Computed values

| compound | symmetry | system | theory | mean NN distance [Å] | Ta-site bond distance averaged over the first neighbor shell [Å] |
|---|---|---|---|---|---|
| Ta3PdSi3 | C2/m | on the lattice of Zr3PdSi3 | r2SCAN meta-GGA | 2.564 | 2.883 |